{"formula": "Cr3Si-type Ta3Pt", "case": "neutral O at an interstitial site (O_i), simulation box of 32 atoms", "xc": "hybrid DFT (HSE06)", "density of states within about 0.4 eV of the Fermi level [states/eV per atom]": 0.676}
{"formula": "orthorhombic Bi2OSF2", "sg": "No. 26", "xc": "hybrid DFT (HSE06)", "calculated smallest direct gap [eV]": 3.347, "hole mass (harmonic mean over directions) [m_e]": 1.232}
{"formula": "monoclinic SnPtS2Se2", "sg": "No. 8", "case": "nanosheet, 4-layer-thick film", "xc": "HISS", "remark": "doubtful", "ionization potential [eV]": 5.1}
{"formula": "monoclinic HfZrSnS2Se4", "sg": "No. 8", "xc": "HSE06+D3(BJ)", "calculated band gap [eV]": 1.0}
{"formula": "Mn2CoAl2B2", "sg": "Cmmm", "case": "(100) surface, 7.1 Å film", "xc": "DFT (r2SCAN)", "net moment [μB per atom]": 0.8}
{"formula": "triclinic ZrS2I2", "sg": "No. 2", "case": "nanosheet, layer number N = 1", "xc": "r2SCAN+D3(BJ)-ATM", "electron affinity [eV]": 4.6}
{"formula": "rhombohedral Mg2TiIn3S8", "sg": "No. 166", "case": "neutral Mg vacancy (V_Mg), simulation box of 28 atoms", "xc": "DFT (r2SCAN)", "net spin moment of the cell [μB]": 0.000, "largest spin moment on one atom [μB]": 0.000}
{"formula": "monoclinic Cu6Zn5Ge(0 0 1) surface", "sg": "No. 10", "case": "slab thickness = 6.4 Å", "xc": "hybrid DFT (HSE06)", "work function [eV]": 4.7}
{"formula": "rhombohedral Ge2SnN4", "sg": "No. 160", "xc": "DFT (PBEsol)", "bulk modulus [GPa]": 205}
{"formula": "rhombohedral Pt2Ag3", "sg": "No. 166", "xc": "PET-MAD-S 1.6 (machine-learned potential)", "lowest optical phonon at the zone centre (negative if imaginary) [cm⁻¹]": 30.50}
{"formula": "D022 TiAl3", "xc": "AM05", "density of states within about 0.4 eV of the Fermi level [states/eV per atom]": 0.456}
{"formula": "monoclinic IrGe4", "sg": "No. 15", "case": "neutral Ir vacancy (V_Ir), simulation box of 30 atoms", "xc": "DFT (r2SCAN)", "remark": "doubtful: the cells may differ in a second way, such as a distortion that only some of them made, so their differences needn't come from the stated change", "density of states within about 0.4 eV of the Fermi level [states/eV per atom]": 0.282}